| Formula | System | Method | Outward normal displacement of As at t = 286.47 fs [Å] |
|---|---|---|---|
| GaAs(100)-(2×2), ending in As-S pairs | recoil ejection of As from the surface, kick along the outward normal to the As atom, which has 2 As-Ga and 1 As-S bonds to the surface and is outermost, 1.28 nm² cell at 0 K, one trajectory after a recoil of 6.679 eV | r2SCAN molecular dynamics | 3.52 |